Q: What does DFT-r2SCAN give for a Ca substitutional (Ca_Si) in Si (q = +1, S = 1/2, Ca displaced from the lattice site) (remark: rough, as its spin state depends on the k-points; its structure depends on the supercell's size)?
A: The Ca displacement from the ideal lattice site is 0.89 Å.